tetragonal CSe2 (carbon diselenide) in No. 136, at 2 GPa, starting from the P42/mnm structure; HSE06+D3; lattice constant a: 5.205 Å; lattice constant c: 5.857 Å; density: 3.557 g/cm³; mean distance to the nearest neighbour: 1.681 Å; shortest distance from C to another atom: 1.681 Å
rhombohedral cadmium metastannate; r2SCAN meta-GGA; energy of formation: -1.7 eV/atom
hexagonal titanium phosphide (Ti7P3) in No. 186; DFT (PBEsol); volume: 15 Å³/atom
trigonal Co3NiAl4 intermetallic in No. 156; HSE12; net moment: 0.7 μB/atom
trigonal MgCd3SeTe3 in No. 156, biaxial ε∥ = -3.6%, (0001) plane; SCAN; volume: 32 Å³/atom
orthorhombic La2Y2PtCu3 intermetallic in No. 25, Pmm2 chemical order, 50% hetero-pairs; HSE06 hybrid DFT; computed band gap: 0.0 eV
trigonal calcium scandium gold germanide (CaScAu2Ge2) in No. 164; r2SCAN meta-GGA; density: 8.496 g/cm³; mean distance to the nearest neighbour: 2.737 Å; lattice constant a: 4.416 Å; lattice constant c: 7.225 Å; mean distance from the Au site to its 3 nearest neighbours: 2.551 Å
orthorhombic Na3BrI2 in No. 44; HSE06 hybrid DFT; computed smallest direct gap: 4.715 eV
monoclinic potassium nickel lead oxide (K2NiPbO4) in No. 10, magnetic moments reversed on every other (100) plane; HISS (remark: doubtful: it includes the strain energy of another functional's geometry); energy relative to the ferromagnetic start: -0.35 meV per Ni atom
hexagonal Zr3Ir2RhIn3 intermetallic in No. 189; DFT (PBEsol); energy of formation: -0.7 eV/atom
tetragonal Ba2Cu2AsSbF2 in No. 99; OFR2 (remark: doubtful: it includes the strain energy of another functional's geometry); energy of formation: -1.8 eV/atom
monoclinic magnesium silver indium telluride (MgAgInTe3) in No. 8; r2SCAN meta-GGA (remark: doubtful); hole mass (harmonic mean over directions): 0.628 m_e